DFT results

## Bi3Se4 (R-3m, #166), isolated Si impurity
r²SCAN+rVV10 results
remark: it replaces Se; with a chemical potential of -0.73 eV for the replaced atom
impurity solution energy relative to its pure element: 0.14 eV

## MgCd2S3 (Cmc21), (110) surface, ending in Cd2S2 over MgCdS2, from the bulk band edges
r²SCAN results
E_vac − E_VBM: 6.61 eV